{"formula": "rock-salt NaF", "sg": "Fm-3m", "case": "+3% biaxial strain in the (111) plane, other dimensions held", "xc": "PBEsol+D3", "calculated minimum vertical band gap [eV]": 5.914, "expt.": "unstrained NaF (NaCl structure, Fm-3m): band gap = 11.6 eV"}
{"formula": "AuCu2AsTe4", "sg": "I-42m", "xc": "HSE06", "near-Fermi-level density of states (DOS, window half-width ≈ 0.2 eV) [states/eV per atom]": 0.069}
{"formula": "MgGe2O5", "sg": "Cmcm", "xc": "N12", "V/N [Å^3/atom]": 10.4}
{"formula": "K2NiF4-type Ca2SiO4", "sg": "I4/mmm", "case": "+2.4% uniaxial strain along [110], other dimensions held", "xc": "HSE06+BSE", "index of refraction n at a wavelength of 589 nm accounting for electron-hole attraction": 1.966, "expt.": "unstrained Ca2SiO4 (β (larnite), P21/c): refractive index = 1.715 (at 589 nm)"}
{"formula": "Cs2AuCdI", "sg": "P4/nmm", "case": "at 2 GPa", "xc": "HSEsol+SOC", "near-Fermi-level density of states (DOS, window half-width ≈ 0.2 eV) [states/eV per atom]": 0.238}
{"formula": "SrSc2O4", "sg": "Ama2", "case": "+1% biaxial strain in the (010) plane", "xc": "r2SCAN", "a [Å]": 8.839, "cell length b [Å]": 9.383, "c [Å]": 5.797, "theoretical density [g/cm3]": 3.337, "mean nearest-neighbor separation [Å]": 2.038, "minimum distance from Sr to its nearest neighbors [Å]": 2.442, "expt.": "unstrained SrSc2O4 (Pnma): density = 4.59 g/cm³"}
{"formula": "cubic CdSe", "sg": "F-43m", "xc": "mTASK", "calculated minimum vertical band gap [eV]": 2.176, "expt.": "band gap = 1.7 eV (zincblende, 300 K)"}
{"formula": "In4BSb5", "sg": "Imm2", "xc": "N12", "remark": "doubtful: it includes the strain energy of another functional's geometry", "formation energy per atom [eV/atom]": 0.14}
{"formula": "MgAuIn", "sg": "F-43m", "xc": "HSE06", "near-Fermi-level density of states (DOS, window half-width ≈ 0.2 eV) [states/eV per atom]": 0.324, "mean magnitude of the group velocity on the Fermi surface [10⁵ m/s]": 13.10}
{"formula": "PbSi5C6", "sg": "P31m", "xc": "PET-MAD-S 1.6 (machine-learned potential)", "G_VRH [GPa]": 150.9, "Young's modulus (Voigt–Reuss–Hill average) [GPa]": 361.9, "C11 [GPa]": 422.9, "C12 [GPa]": 107.8, "C13 [GPa]": 66.43, "C33 [GPa]": 475.1}
{"formula": "Hf2TaVC4", "sg": "Cmmm", "xc": "PET-OMat-S (machine-learned potential)", "remark": "without LO-TO splitting", "maximum zone-center phonon frequency (no LO-TO splitting) [cm⁻¹]": 760}
{"formula": "Cd3Zn2STe4", "sg": "Imm2", "xc": "PBEsol", "electron band mass [m_e]": 0.07}
{"formula": "RbVCl3", "sg": "P63/mmc", "xc": "PBE0", "remark": "not the ground state", "largest single-site spin moment (m_max) [Bohr magnetons]": 2.638, "expt.": "ordered moment = 2.3 μB (for V, extrapolated to 0 K)"}
{"formula": "Y2InC", "sg": "R-3m", "xc": "r2SCAN", "theoretical density [g/cm3]": 5.522, "mean nearest-neighbor separation [Å]": 2.717, "a [Å]": 3.613, "c [Å]": 24.31, "avg. NN distance at the C site (6 neighbors) [Å]": 2.485}
{"formula": "Hf3MoSe5Te3", "sg": "P3m1", "xc": "r2SCAN+rVV10", "remark": "without LO-TO splitting", "maximum zone-center phonon frequency (no LO-TO splitting) [cm⁻¹]": 243}
{"formula": "CoAlGe", "sg": "P4/nmm", "xc": "HSE06", "C13 [GPa]": 79.14, "C33 [GPa]": 315.5, "C44 [GPa]": 67.08, "largest single-site spin moment (m_max) [Bohr magnetons]": 0.914, "Poisson's ratio (Hill)": 0.246, "longitudinal sound speed in the polycrystalline material [km s⁻¹]": 6.151}
{"formula": "Sr2PtNi3", "sg": "R-3m", "xc": "PBEsol+DMFT", "calculated band gap [eV]": 0.00}
{"formula": "ZrNiCuAl", "sg": "P-3m1", "xc": "PET-OMat-S (machine-learned potential)", "bulk modulus B_0 [GPa]": 133}
{"formula": "Cu4AlGaS6", "sg": "Cm", "case": "+2.4% biaxial strain in the (001) plane", "xc": "MS-B86bl", "near-Fermi-level density of states (DOS, window half-width ≈ 0.4 eV) [states/eV per atom]": 0.542}
{"formula": "Ag3Pd", "sg": "Pm-3m", "xc": "rev-vdW-DF2", "lowest Γ-point phonon frequency excluding acoustic modes (imaginary reported as negative) [cm⁻¹]": 118.9}
{"formula": "TeSe3O", "sg": "P1", "case": "+2% biaxial strain in the (010) plane", "xc": "r2SCAN50", "calculated minimum vertical band gap [eV]": 4.620}
{"formula": "KY2NbO6", "sg": "C2/m", "xc": "HSE06", "lowest Γ-point phonon frequency excluding acoustic modes (imaginary reported as negative) [cm⁻¹]": 92.35}
{"formula": "BeMg4SSe4", "sg": "R3m", "xc": "r2SCAN", "calculated minimum vertical band gap [eV]": 3.284}
{"formula": "φ-AgIn2", "sg": "I4/mcm", "case": "-1% biaxial strain in the (001) plane", "xc": "PBEsol", "lowest Γ-point phonon frequency excluding acoustic modes (imaginary reported as negative) [cm⁻¹]": 52.56}
{"formula": "Ba3P2O2Te6", "sg": "P-3m1", "xc": "MACE-MPA-0+D3(BJ) (machine-learned potential)", "C44 [GPa]": 9.11, "Poisson's ratio (Hill)": 0.414}
{"formula": "Au2NiGa", "sg": "P4/mmm", "case": "on the lattice of Ir2NiGa", "xc": "r2SCAN", "near-Fermi-level density of states (DOS, window half-width ≈ 0.2 eV) [states/eV per atom]": 0.350, "mean magnitude of the group velocity on the Fermi surface [10⁵ m/s]": 6.090, "largest single-site spin moment (m_max) [Bohr magnetons]": 0.000}
{"formula": "Pd4AuIn", "sg": "P-1", "xc": "SG4", "calculated band gap [eV]": 0.00}
{"formula": "Rb2PdCdHgCl8", "sg": "Cm", "xc": "WC", "V/N [Å^3/atom]": 26.5}
{"formula": "Zn2SSe", "sg": "P-4m2", "xc": "PBEsol", "lowest Γ-point phonon frequency excluding acoustic modes (imaginary reported as negative) [cm⁻¹]": 69.52, "mean κ_lat (T = 300 K) [W m-1 K-1]": 18.37, "κ_L perpendicular to c at 300 K [W m-1 K-1]": 19.02, "mean κ_lat of the monoisotopic crystal at T = 300 K [W m-1 K-1]": 19.25}
{"formula": "Ti2NbAu", "sg": "P4/mmm", "case": "on the lattice of Zr2NbAu", "xc": "r2SCAN", "mean nearest-neighbor separation [Å]": 2.934, "avg. NN distance at the Ti site (14 neighbors) [Å]": 3.157}
{"formula": "Ta3In", "sg": "P4/mmm", "case": "-2.4% biaxial strain in the (100) plane", "xc": "rev-vdW-DF2", "remark": "without LO-TO splitting", "maximum zone-center phonon frequency (no LO-TO splitting) [cm⁻¹]": 184}
{"formula": "TaTiAu8", "sg": "Cmmm", "xc": "r2SCAN", "remark": "without LO-TO splitting", "maximum zone-center phonon frequency (no LO-TO splitting) [cm⁻¹]": 240}